Calculations on the reaction [C4H10O3P]* + MoO2Cl2 → Cl* + [C4H10O3P]MoO2Cl* at a full inhibitor layer of butylphosphonic acid (bound by BuPO3H2 → PC4H10O3* + ½ H2; 5.4 per nm²), less one molecule per cell, on bare (111) face of copper (cell footprint 1.48 nm², gas pressure set to 10 Pa) with transition-state theory on rev-vdW-DF2//r2SCAN+rVV10 (remark: not checked against measurements; from a constrained structure, not a true saddle; the reference layer relaxed to a lower form; the top may be a constrained point on the way into the layer; with estimated vibrations) yield an activation energy of the reaction from the adsorbed state, from the local Arrhenius slope at 400 °C of 0.66 eV, a log10[k(400 °C)/s⁻¹] for the adsorbed precursor state reacting of 7.2, a log10 of the back-reaction rate constant in s⁻¹ at 400 °C of 5.8 and a log10 of the site-normalised forward rate (s⁻¹) at 400 °C, reverse step neglected of -3.4.
Calculations on the reaction O-H* + CoCp(CO)2 → O-Co(CO)2* + CpH (CoCp(CO)2 = dicarbonyl(cyclopentadienyl)cobalt) on methylated amorphous SiO<sub>2</sub> with 2.8 Si-CH<sub>3</sub>/nm² and 1.4 OH/nm² (model of SiOCH) (cell footprint 1.45 nm², gas pressure set to 10 Pa) with transition-state theory on optB88-vdW//r2SCAN+rVV10 (remark: r2SCAN+rVV10 missed its lab check on sticking probabilities; one patch of a glass that a learned potential made; the slab may have a lower form) yield an activation energy of the reaction from the adsorbed state, from the local Arrhenius slope at 250 °C of 1.60 eV, a log10[k(250 °C)/s⁻¹] for the adsorbed precursor state reacting of -2.8, a log10 of the back-reaction rate constant in s⁻¹ at 250 °C of 10.1 and a base-10 logarithm of the reactive sticking coefficient, 250 °C of -12.6.
With transition-state theory on rev-vdW-DF2//r2SCAN+rVV10, we obtain for the reaction C3H9OSi* + H2 → C3H10OSi + H* at a full inhibitor layer of hexamethyldisilazane (bound by SiMe3(NHSiMe3) + H* → SiC3H9* + SiC3H11N; 2.7 per nm²) on amorphous Al2O3 with 7.2 OH per nm² (1.11 nm² cell, gas at 10 Pa) (remark: r2SCAN+rVV10 missed its lab check on layers' densities and losses; one patch of a glass that a learned potential made; the slab has a lower form) an activation energy of the reaction from the adsorbed state, from the local Arrhenius slope at 250 °C of 1.67 eV, a log10[k(250 °C)/s⁻¹] for the adsorbed precursor state reacting of -5.6, a log10 of the back-reaction rate constant in s⁻¹ at 250 °C of 7.9, an Arrhenius activation energy for desorption of the gaseous product at 250 °C of 0.97 eV, a log10 of the rate coefficient for desorption of the gaseous product in s⁻¹ at 250 °C of 9.1 and a base-10 logarithm of the reactive sticking coefficient, 250 °C of -19.0.
With transition-state theory on HSE06-D3(BJ)//r2SCAN+rVV10, we obtain for the reaction OH* + aniline → NHPh* + H2O on OH-terminated amorphous InGaZnO<sub>4</sub> (6.9 OH nm⁻²) (cell footprint 1.16 nm², gas pressure set to 10 Pa) (remark: r2SCAN+rVV10 missed its lab check on sticking probabilities; one patch of a glass that a learned potential made; the slab has a lower form) an activation energy of the reaction from the adsorbed state, from the local Arrhenius slope at 250 °C of 0.66 eV, a log10[k(250 °C)/s⁻¹] for the adsorbed precursor state reacting of 6.9, a log10 of the back-reaction rate constant in s⁻¹ at 250 °C of 10.5 and a base-10 logarithm of the reactive sticking coefficient, 250 °C of -2.6.
With transition-state theory on HSE06-D3(BJ)//r2SCAN+rVV10, we obtain for the reaction O-H* + Ru(tmm)(CO)3 → O-Ru(CO)3(tmm·H)* (Ru(tmm)(CO)3 = tricarbonyl(trimethylenemethane)ruthenium) on β-Si<sub>3</sub>N<sub>4</sub>(0001) surface terminated with 6.0 OH nm⁻² and 6.0 NH nm⁻² (cell footprint 1.50 nm², gas pressure set to 10 Pa) (remark: r2SCAN+rVV10 missed its lab check on sticking probabilities; a lower path may exist; the slab has a lower form) an activation energy of the reaction from the adsorbed state, from the local Arrhenius slope at 250 °C of 1.34 eV, a log10[k(250 °C)/s⁻¹] for the adsorbed precursor state reacting of -0.3, a log10 of the back-reaction rate constant in s⁻¹ at 250 °C of 1.6 and a log10 of the site-normalised forward rate (s⁻¹) at 250 °C, reverse step neglected of -8.4.
With transition-state theory on rev-vdW-DF2//r2SCAN+rVV10, we obtain for the reaction RuO4 → RuO3* + O* at a full inhibitor layer of 2,2,6,6-tetramethyl-3,5-heptanedione (enol) (bound by Hthd → C11H19O2* + ½ H2; 1.9 per nm²) on bare (0001) face of ruthenium (cell footprint 1.57 nm², gas pressure set to 10 Pa) (remark: not checked against measurements; from a constrained structure, not a true saddle; the adsorbed precursor is ionized, so this holds only at about one per cell; the inhibitors move aside, over an unknown barrier; the top may be a constrained point on the way into the layer; with estimated vibrations) an activation energy of the reaction from the adsorbed state, from the local Arrhenius slope at 250 °C of 0.33 eV and a log10[k(250 °C)/s⁻¹] for the adsorbed precursor state reacting of 8.9.
With transition-state theory on r2SCAN+rVV10, we obtain for the reaction MoO2Cl2 → MoO2Cl* + Cl* at a full inhibitor layer of ethanethiol (bound by EtSH → C2H5S* + ½ H2; 5.0 per nm²), less one molecule per cell, on bare TiN(100) (1.78 nm² cell, gas at 10 Pa) (remark: not checked against measurements; from a constrained structure, not a true saddle; its electronic state is in doubt; the inhibitors move aside, over an unknown barrier; with estimated vibrations) an activation energy of the reaction from the adsorbed state, from the local Arrhenius slope at 400 °C of 0.86 eV, a log10 of the pre-exponential factor for the reaction from the adsorbed state in s⁻¹ at 400 °C of 13.2, a log10[k(400 °C)/s⁻¹] for the adsorbed precursor state reacting of 6.8 and a log10 of the site-normalised forward rate (s⁻¹) at 400 °C, reverse step neglected of 4.2.
With transition-state theory on r2SCAN+rVV10, we obtain for the reaction CoCp2 → C10H9Co* + H* (by C-H scission; CoCp2 = bis(cyclopentadienyl)cobalt) at a full inhibitor layer of bis(dimethylamino)dimethylsilane (bound by SiMe2(NMe2)2 → SiC6H17N2* + ½ H2; 0.7 per nm²) on bare (0001) face of cobalt (cell footprint 1.47 nm², gas pressure set to 10 Pa) (remark: not checked against measurements; its electronic state is in doubt; with estimated vibrations) an activation energy of the reaction from the adsorbed state, from the local Arrhenius slope at 250 °C of 0.02 eV, a log10 of the pre-exponential factor for the reaction from the adsorbed state in s⁻¹ at 250 °C of 11.2, a log10[k(250 °C)/s⁻¹] for the adsorbed precursor state reacting of 11.0, a log10 of the back-reaction rate constant in s⁻¹ at 250 °C of 4.1 and a base-10 logarithm of the reactive sticking coefficient, 250 °C of 0.0.
With transition-state theory on optB88-vdW//r2SCAN+rVV10, we obtain for the reaction MoF6 → MoF5* + F* at a full inhibitor layer of acetic acid (bound by AcOH → C2H3O2* + ½ H2; 7.4 per nm²), less one molecule per cell, on bare (110) face of tungsten (cell footprint 1.48 nm², gas pressure set to 10 Pa) (remark: not checked against measurements; each molecule is taken to wait as the bound ion; the adsorbed precursor is ionized, so this holds only at about one per cell; with estimated vibrations) an activation energy of the reaction from the adsorbed state, from the local Arrhenius slope at 400 °C of 1.31 eV, a log10[k(400 °C)/s⁻¹] for the adsorbed precursor state reacting of 2.2 and a log10 of the site-normalised forward rate (s⁻¹) at 400 °C, reverse step neglected of 2.1.